At the optB88-vdW//rev-vdW-DF2 level, CuO(dmap) adsorbed on Cu(111) (dmap: 1-dimethylamino-2-propoxide) (remark: the same calculation in rev-vdW-DF2 missed its lab check) shows a ΔEf (vs. Cu(s), CH4(g), H2O(g), NH3(g), H2(g)) of 4.34 eV.
At the DFT (r2SCAN) level, an interstitial N2 molecule in a-InGaZnO of composition In:Ga:Zn = 2:3:1 (at a void-edge site hosting molecular N2 at q = 0, neither N coordinated to a metal, EF = EC, N2 gas reference) (remark: a learned potential made the glass; not checked against measurements; without dispersion; one site in one model) shows a formation energy in charge state 0 of 1.08 eV.
According to r2SCAN+rVV10//rev-vdW-DF2, cyclo-C(CH2CH)CH(O)CHCHCHCH adsorbed on Ru(10-11) (remark: the same calculation in rev-vdW-DF2 missed its lab check) has a formation energy referenced to gas-phase CH4, H2O and H2 of 6.59 eV.
According to HISS, a-InGaZnO (In:Ga:Zn = 2:1:2) with one O atom replaced by F (O site, original bond lengths Ga–O 1.94 Å, Zn–O 1.98 and 1.99 Å, In–O 2.22 Å, EF at the CBM, referenced to ½F2 and ½O2) (remark: a learned potential made the glass; not checked against measurements; one site in one model) has a formation energy in charge state +1 of -0.25 eV.